First-principles data

Formula; Space group; Functional; Enthalpy of formation [eV atom⁻¹]
CaPd2Sb; Pnma, no. 62; PET-OMat-S (machine-learned potential); -0.78